Calculated properties

With r2SCAN, we obtain for Ta$_4$Rh$_5$Sb$_5$ (I$\bar{4}$, tetragonal) (temperature: 300 K) a κ$_{lat}$ of 12 W/(m K), an isotopically pure lattice thermal conductivity of 12 W/(m K), a κ$_{ph}$ with boundary scattering for 100 nm grains of 5.5 W/(m K), a lattice thermal diffusivity α$_L$ of 6.2 mm²/s, a volumetric specific heat at constant volume of 1.90 MJ/(m³ K) and a heat-capacity-weighted relative anharmonic linewidth (% of phonon frequency) of 0.50.

Calculations on La$_3$Pd$_4$Si$_4$ (Immm, orthorhombic) with r2SCAN yield a superconducting gap Δ of 0.64 meV, a relative spread of the superconducting gap of 48 %, a λ$_L$ of 74 nm, a superconducting coherence length of 70 nm, an electronic specific heat coefficient γ including electron-phonon enhancement of 32 mJ/(K² mol of formula units) and a Fermi-level density of states g(E$_F$) summed over spin of 0.71 per eV per atom.

With r2SCAN, we obtain for Pt5ZnAs (P4/mmm) a T$_c$ assuming an effective Coulomb repulsion μ* of 0.10 of 0.32 K and a T$_c$ assuming an effective Coulomb repulsion μ* of 0.16 of 0.00 K.

With r2SCAN, we obtain for ZnWN$_2$ (P6$_3$mc, hexagonal) (temperature: 300 K) a frequency at 50% cumulative lattice thermal conductivity of 130 cm-1 and a frequency at 90% cumulative lattice thermal conductivity of 207 cm-1.

Calculations on Y2C electride (R-3m) with r2SCAN+rVV10 yield an average second-order on-site IFC of Y atoms of 135 N/m and an average second-order on-site IFC of C atoms of 113 N/m.

With r2SCAN, we obtain for CaZrGe2O7 (C2) (remark: signs depend on the cell's orientation) a r22 Pockels coefficient of -0.46 pm/V and a r12 Pockels coefficient of -0.08 pm/V.

Calculations on conduction electrons in α-Zn$_3$(PO$_4$)$_2$ with HSE06+SOC yield a S (900 K, doping 1e+18 cm⁻³) of -536 uV/K, a S (900 K, doping 1e+19 cm⁻³) of -339 uV/K and a S (900 K, doping 1e+20 cm⁻³) of -157 uV/K.

Calculations on BaGa$_{12}$O$_{19}$ (P6$_3$mc, hexagonal) with r2SCAN yield a frequency of the most intense IR-active phonon of 512 cm-1, an intensity of the strongest infrared line of 2821 km/mol, a total IR intensity of 21917 km/mol and a highest LO frequency of the IR-active modes of 753 cm-1.

With r2SCAN, we obtain for Ga7BN8 (Cm) an index of refraction (polarization at polar angle 5° from z, azimuth 180° from x) of 2.322, an index of refraction for b-polarized light of 2.327 and an index of refraction (polarization at polar angle 85° from z, azimuth 0° from x) of 2.348.

With r2SCAN, we obtain for BaLa2CoS5 (I4/mcm) (at 600 K) a 50% quantile of the κ$_L$-weighted phonon frequency distribution for a 100 nm grain size of 45 cm-1 and a 90% quantile of the κ$_L$-weighted phonon frequency distribution for a 100 nm grain size of 151 cm-1.

Calculations on Ta$_4$BTe$_8$ (Pbam, orthorhombic) with r2SCAN+rVV10 (remark: without LO-TO splitting) yield an ω$_{max}$(Γ) of 708 cm-1.

With r2SCAN, we obtain for KMgPO$_4$·H$_2$O (Pmn2$_1$, orthorhombic) a frequency of the most intense Raman mode of 109 cm-1, an area percentage of the strongest Raman peak of 29, an absolute Raman scattering efficiency of the strongest line of 130 ×10⁻⁹ per cm per sr, a Raman scattering efficiency dS/dΩ summed over all modes of 430 ×10⁻⁹ per cm per sr and an average ion-clamped dielectric constant of 2.43.

With HSE06+SOC, we obtain for conduction electrons in β-Rb$_2$C$_2$O$_4$ a S (900 K, doping 1e+18 cm⁻³) of -692 uV/K, a S (900 K, doping 1e+19 cm⁻³) of -494 uV/K, a S (900 K, doping 1e+20 cm⁻³) of -299 uV/K and a S (900 K, doping 1e+21 cm⁻³) of -126 uV/K.

Calculations on NbS (P$\bar{6}$m2, hexagonal) with r2SCAN yield a percentage change in lattice constant a for a volume change of 1% of 0.38 and a per cent change in c-axis length for a unit-cell volume change of 1 per cent of 0.23.

With r2SCAN+SOC, we obtain for free holes in orthorhombic Sr2ScAlSe5 (Cmc2_1, orthorhombic) a S (900 K, doping 1e+18 cm⁻³) of 675 uV/K, a S (900 K, doping 1e+19 cm⁻³) of 477 uV/K, a S (900 K, doping 1e+20 cm⁻³) of 284 uV/K and a S (900 K, doping 1e+21 cm⁻³) of 121 uV/K.

Calculations on BaGeTeO6 (P312) with r2SCAN yield a barium phonon band centre of 96 cm-1, a germanium phonon band centre of 278 cm-1, a tellurium phonon band centre of 259 cm-1 and an oxygen phonon band centre of 473 cm-1.

Calculations on full-Heusler Fe$_2$VGa with r2SCAN yield a pressure shift rate of the highest-frequency vibrational mode of 2.6 cm-1/GPa, a mode Grüneisen parameter of the highest-frequency phonon of 1.59, a minimum phonon Gruneisen parameter with a low-frequency cutoff of 50 cm-1 of 1.59 and a bulk modulus of elasticity of 159 GPa.

Calculations on CsVBr3 (P63/mmc) (at 300 K) with r2SCAN+U+rVV10 yield a median group speed of heat-carrying modes in the direction of best heat conduction of 1.3 km s⁻¹ and a median lifetime of phonons carrying heat along the best-conducting direction of 2.5 ps.

Calculations on holes in SmOBr (P4/nmm) with HSE06 yield a S (900 K, doping 1e+18 cm⁻³) of 805 uV/K, a S (900 K, doping 1e+19 cm⁻³) of 606 uV/K, a S (900 K, doping 1e+20 cm⁻³) of 408 uV/K and a S (900 K, doping 1e+21 cm⁻³) of 215 uV/K.

Calculations on holes in BaZn3ScGaO7 (P63mc) with HSE06+SOC yield a S (600 K, doping 1e+18 cm⁻³) of 808 uV/K, a S (600 K, doping 1e+19 cm⁻³) of 610 uV/K, a S (600 K, doping 1e+20 cm⁻³) of 412 uV/K and a S (600 K, doping 1e+21 cm⁻³) of 214 uV/K.

With r2SCAN, we obtain for AuSbO$_3$ (C2/m, monoclinic) (temperature: 600 K) a frequency at 50% cumulative lattice thermal conductivity of 50 cm-1 and a frequency at 90% cumulative lattice thermal conductivity of 185 cm-1.

Calculations on mobile holes (h⁺) in lautite (CuAsS) (Pnma, orthorhombic) with HSE06+SOC yield a S (900 K, doping 1e+18 cm⁻³) of -4 uV/K, a S (900 K, doping 1e+19 cm⁻³) of 346 uV/K, a S (900 K, doping 1e+20 cm⁻³) of 246 uV/K and a S (900 K, doping 1e+21 cm⁻³) of 110 uV/K.

With r2SCAN, we obtain for Ca3WO6 (P21/c) a percentage change in lattice constant a for a volume change of 1% of 0.33, a Δb/b (%) per 1% ΔV/V of 0.27 and a per cent change in c-axis length for a unit-cell volume change of 1 per cent of 0.40.

Calculations on electrons in TlSbF6 (R-3m) with HSE06+SOC yield a S (900 K, doping 1e+18 cm⁻³) of -718 uV/K, a S (900 K, doping 1e+19 cm⁻³) of -520 uV/K, a S (900 K, doping 1e+20 cm⁻³) of -324 uV/K and a S (900 K, doping 1e+21 cm⁻³) of -143 uV/K.

With r2SCAN, we obtain for Na2B12H12 (P21/c) a nearest-neighbour B–H distance of 1.20 Å and a nearest-neighbour Na–H distance of 2.26 Å.

With r2SCAN+SOC, we obtain for CaPd2F6 (C2/c) (remark: The undoped crystal's own electrons and holes change the coefficient by 10 μV/K or more up to 10¹⁹ per cm³ at 900 K, and the second set's often at heavier doping and lower temperature too. Those values hang on the gap, and on giving electrons and holes the same relaxation time. r2SCAN usually makes a gap too narrow. HSE06 gives these bands a gap of 2.71 eV) an intrinsic thermopower at 600 K of 190 uV/K and an intrinsic thermopower at 900 K of 130 uV/K.

With r2SCAN, we obtain for GeSiON2 (P21) (remark: signs depend on the cell's orientation) a piezoelectric stress constant (e$_{14}$) of 0.05 C/m², a piezoelectric stress constant (e$_{16}$) of -0.19 C/m², a piezoelectric stress constant (e$_{21}$) of -0.16 C/m², a piezoelectric stress constant (e$_{22}$) of 0.34 C/m², a piezoelectric stress constant (e$_{23}$) of -0.02 C/m² and a piezoelectric stress constant (e$_{25}$) of 0.07 C/m².

Calculations on SeS$_2$ (C2, monoclinic) with r2SCAN and r2SCAN+rVV10 yield a highest LO frequency of the IR-active modes of 461 cm-1.

Calculations on Mn3Al2Si3O12 (Ia-3d) (at 600 K) with r2SCAN+U yield a cubic anharmonic force as a percentage of the harmonic force at classical thermal displacements of 17, a 4ph percentage of the scattering rate of heat-carrying modes of 14 and a percent of lattice heat conduction due to interband phonon tunneling of 54.

With r2SCAN+U, we obtain for SrCo$_2$F$_6$ (P$\bar{3}$1m, trigonal) (temperature: 300 K) an a-axis phonon thermal conductivity κ$_{ph}$ of 3.9 W/(m K), a b-axis lattice thermal conductivity of 3.9 W/(m K) and a phonon thermal conductivity parallel to c of 3.1 W/(m K).

Calculations on conduction electrons in paraelectric SbSI (Pnma, orthorhombic) with r2SCAN+SOC yield a S (600 K, doping 1e+18 cm⁻³) of -607 uV/K, a S (600 K, doping 1e+19 cm⁻³) of -409 uV/K, a S (600 K, doping 1e+20 cm⁻³) of -214 uV/K and a S (600 K, doping 1e+21 cm⁻³) of -57 uV/K.

Calculations on Y3NiAl3Ge2 (P-62m) with r2SCAN yield an rms Fermi velocity √⟨v_F²⟩ of 0.42 ×10⁶ m/s, a logarithmic average phonon frequency ω$_{log}$ of 20 meV, a root-mean-square phonon energy ħω_2 weighted by electron–phonon coupling of 23 meV, a λ⟨(ħω)²⟩ of 220 meV², a λ-weighted median phonon energy of 20 meV and a maximum phonon energy of 42 meV.